formula & case & method & remark & number of free holes per dopant \\
\hline
2H-phase WS2 (P63/mmc) with 2.08% As-for-S substitution (dopant concentration 7.7×10²⁰ cm⁻³) & bulk layered crystal, periodic array of neutral dopants, at the undoped r2SCAN+rVV10 lattice, no spin-orbit coupling & TASK on r²SCAN+rVV10 geometries & not checked against measurements & 1 \\
GaN (space group P63mc) doped with 1.2×10²¹ cm⁻³ Mg (2.78% of the Ga sublattice) & periodic array of neutral dopants, at the undoped r2SCAN lattice, no spin-orbit coupling & LAK on r²SCAN geometries & not checked against measurements & 1 \\
SiGe (F-43m) with B on 3.12% of the Ge sites (7.3×10²⁰ cm⁻³) & ordered alloy, periodic array of neutral dopants, at the undoped r2SCAN lattice, no spin-orbit coupling & LAK on r²SCAN geometries & not checked against measurements & 1 \\
Al-doped SiGe (F-43m, 8.7×10²⁰ cm⁻³, 3.7% of Si sites substituted) & ordered alloy, periodic array of neutral dopants, at the undoped r2SCAN lattice, no spin-orbit coupling & r²SCAN & not checked against measurements & 1 \\